Calculated properties

At the r2SCAN meta-GGA level, tetragonal Ti-Ru-Ag compound Ti₅Ru₄Ag (P4/mmm) shows an average QTAIM atomic volume of Ti of 9.6 Å³, an average QTAIM atomic volume of Ru of 20.1 Å³ and an average QTAIM atomic volume of Ag of 21.5 Å³. According to r2SCAN meta-GGA, orthorhombic Ta-Nb-Rh compound TaNb₂Rh (Ama2) has a reflectivity at 450 nm of 66 %, a reflectivity at 550 nm of 66 %, a reflectivity at 633 nm of 66 % and a reflectivity at 650 nm of 66 %. At the r2SCAN meta-GGA level, Ba4Nb4O11 (P4/mmm) (remark: metallic, and in good metals electrons carry most of the heat) shows a K/G of 1.82, a longitudinal sound velocity of 6.51 km/s, a shear wave velocity of 3.66 km/s, a Debye velocity of 4.08 km/s, a characteristic Debye temperature Θ of 498 K and a minimum lattice thermal conductivity κ_min of 1.3 W/m-K. At the r2SCAN with spin–orbit coupling level, cubic lanthanum scandium fluoride LaScF₆ (Fm-3m) shows a VB split-off energy of 0.031 eV, a SOC-induced valence-band spin splitting of 0.00 meV, a valence-band spin-splitting strength αv of 0.00 eV Å, a conduction-band spin splitting of 0.00 meV and a coefficient α of the linear-in-k spin splitting in the conduction band of 0.00 eV Å. At the r2SCAN+rVV10 level, orthorhombic Ba1 Bi1 Cd1 K2 Sb1 (Pmc2₁) shows a barium electric field gradient (Vzz) of 5.12 ×10²¹ V/m², a ηQ(Ba) of 0.15, a size of the Ba NMR quadrupolar coupling CQ of 29.2 MHz, a maximum barium nuclear quadrupole resonance (NQR) frequency of 14.7 MHz, a cadmium electric field gradient (Vzz) of -3.49 ×10²¹ V/m² and a ηQ(Cd) of 0.87. At the r2SCAN meta-GGA level, tetragonal La-Fe-In compound La₆FeIn₂ (I4/mmm) shows an absorption cross section per unit volume of a small sphere in water from 400 to 700 nm of 16 μm²/μm³ and an absorption cross section per unit volume of a small sphere in water from 700 to 1350 nm of 4.8 μm²/μm³. According to r2SCAN meta-GGA, Ca5Ge2As6 (Pbam) has a bulk modulus of 50 GPa. At the r2SCAN meta-GGA level, Pd9AgZn2 (P4/mmm) shows a real permittivity ε′ at 633 nm of -10 and an imaginary part of the relative permittivity at 633 nm of 18. At the r2SCAN+rVV10 level, monoclinic Cl1 I1 Mg1 (C2/m) shows a computed energy gap of 4.40 eV. At the r2SCAN meta-GGA level, Sc3MgPt2 (Pmc21) shows a bare Drude plasma energy of 1.86 eV, a minimum principal-axis bare plasma energy ħω_p,min of 1.77 eV, an energy of the lowest plasmon mode of 11.86 eV, a quasi-static Q_LSPR (−ε1/ε2) at 633 nm of 0.18, a solar energy absorption of an opaque layer of 46 % and a visible transmittance T_vis at a film thickness of 10 nm of 34 %. According to r2SCAN+rVV10, monoclinic In-Sn-Bi compound In₆SnBi₂ (C2/m) has a computed band gap in the presence of spin-orbit coupling of 0.00 eV. At the r2SCAN+rVV10 level, monoclinic CH₃ON₅ (Cc) shows a dNN(H–N) of 1.02 Å, a nearest-neighbour N–N distance of 1.28 Å, a dNN(O–N) of 1.31 Å and a dNN(C–N) of 1.32 Å. At the r2SCAN meta-GGA level, Ti2Ir2Cu2GaAl (P-4m2) shows a dNN(Ir–Al) of 2.61 Å, a dNN(Ti–Ir) of 2.61 Å, a dNN(Ti–Cu) of 2.62 Å and a dNN(Cu–Ga) of 2.63 Å. At the r2SCAN meta-GGA level, orthorhombic V-Pd-Pt compound V₂Pd₅Pt (Pbam) shows a dNN(V–Pt) of 2.69 Å, a dNN(V–Pd) of 2.72 Å and a nearest-neighbour Pd–Pd distance of 2.73 Å. At the r2SCAN+rVV10 level, monoclinic rubidium lead zinc selenide Rb₂PbZn₂Se₄ (C2/m) shows a distance to the convex hull of 20 meV per atom, an energy of cohesion of 3.11 eV/atom, a crystallographic density Dx of 5.34 g/cm^3 and a formation enthalpy with spin-orbit coupling of -0.980 eV/atom. At the r2SCAN meta-GGA level, CrB-type ThPt shows a bulk modulus of 130 GPa.